Crystal  Symmetry  Functional  Result
AlB4Nb3  Pmmm, no. 47  DFT-r2SCAN  mean Bader basin volume (Nb) 13.2 Å³; mean Bader basin volume (Al) 11.0 Å³; mean Bader basin volume (B) 9.3 Å³
NbTe2  P-6m2, no. 187  r2SCAN+rVV10  plasma frequency 1.49 eV; rms Fermi velocity 2.33 ×10⁵ m/s; resistivity times mean free path 55.0 ×10⁻¹⁶ Ω m²; lowest plasma frequency 0.26 eV; highest plasma frequency 1.82 eV; resistivity times mean free path along best axis 37.1 ×10⁻¹⁶ Ω m²